Calculated properties

HgCd2 (Fmm2) / r2SCAN+rVV10 / D_calc: 10.61 g/cc / atomisation energy per atom: 1.12 eV per atom / N(E_F): 0.294 per eV per atom
Tl2InTaTe4 (I-42m) / r2SCAN+rVV10 / D_calc: 7.19 g/cc / decomposition energy ΔE_d (compound minus competing phases): 122 meV/atom / atomisation energy per atom: 3.52 eV per atom
CaCdB8O14 (Pm) / r2SCAN meta-GGA / D_calc: 3.97 g/cc / decomposition energy ΔE_d (compound minus competing phases): 23 meV/atom / atomisation energy per atom: 6.44 eV per atom
Li5La3 (P4/mmm) / r2SCAN meta-GGA / D_calc: 3.46 g/cc / decomposition energy ΔE_d (compound minus competing phases): 23 meV/atom / atomisation energy per atom: 2.44 eV per atom / N(E_F): 0.77 per eV per atom
AlPN2 (P21) / r2SCAN meta-GGA / D_calc: 2.74 g/cc / decomposition energy ΔE_d (compound minus competing phases): 133 meV/atom / atomisation energy per atom: 4.99 eV per atom
SrLaScO4 (Cmcm) / r2SCAN meta-GGA / D_calc: 5.27 g/cc / decomposition energy ΔE_d (compound minus competing phases): 459 meV/atom / atomisation energy per atom: 6.15 eV per atom
SrIrH7 (P212121) / r2SCAN+rVV10 / D_calc: 5.58 g/cc / decomposition energy ΔE_d (compound minus competing phases): -17 meV/atom / atomisation energy per atom: 3.31 eV per atom
Rb2LiCl3 (P4/nmm) / r2SCAN+rVV10 / D_calc: 2.87 g/cc / decomposition energy ΔE_d (compound minus competing phases): 77 meV/atom / atomisation energy per atom: 3.36 eV per atom
Zr(SeO3)F2 (Pnma) / r2SCAN meta-GGA / D_calc: 3.51 g/cc / decomposition energy ΔE_d (compound minus competing phases): 2 meV/atom / atomisation energy per atom: 5.23 eV per atom
LaTcSi (P4/nmm) / r2SCAN meta-GGA / D_calc: 6.67 g/cc / decomposition energy ΔE_d (compound minus competing phases): -20 meV/atom / atomisation energy per atom: 5.59 eV per atom / N(E_F): 0.52 per eV per atom
CaSeO2 (P-1) / optB86b-vdW / D_calc: 3.76 g/cc
CsPt2Bi2 (I4/mmm) / DFT (PBE) / D_calc: 9.54 g/cc / decomposition energy ΔE_d (compound minus competing phases): 46 meV/atom / atomisation energy per atom: 3.62 eV per atom / N(E_F): 0.49 per eV per atom